DFT results

1. Ti3Al2Sn (space group Cmmm): r2SCAN elastic shear modulus 76.9 GPa, modulus of elasticity 188 GPa, Poisson's ratio 0.22, density ρ 5.14 g cm⁻³, B 114 GPa, universal anisotropy 0.58
2. Ce2OCl3 (space group C2/m): r2SCAN+U per-atom electron population of the occupied Ce(5d) states 1.4, normalized first moment of the occupied Ce 5d projected density of states about the VBM -4.57 eV, per-atom electron population of the occupied Ce(4f) states 1.2, normalized first moment of the occupied Ce 4f projected density of states about the VBM -1.20 eV, per-atom electron population of the occupied O(2p) states 4.7, normalized first moment of the occupied O 2p projected density of states about the VBM -5.09 eV